Calculated properties

SrAuBi3 intermetallic (space group Pmn21, No. 31)
functional: r2SCAN+rVV10
colour CIELAB (L*): 79
colour CIELAB (a*): -3
colour CIELAB (b*): 4
colour CIELAB (C*): 5